PBEsol gives orthorhombic Ti₆Nb₂VZn₃ [Cmmm] a mean nearest-neighbour (NN) distance of niobium for a coordination number of 8 of 2.723 Å.

r2SCAN gives orthorhombic Nb₄VZn [Amm2] a mean nearest-neighbour (NN) distance of niobium for a coordination number of 8 of 2.791 Å.

PBEsol predicts that monoclinic Ta₈ZrNb₃ [C2/m] has a mean nearest-neighbour (NN) distance of niobium for a coordination number of 8 of 2.855 Å and a mean nearest-neighbour (NN) distance of zirconium for a coordination number of 8 of 2.901 Å.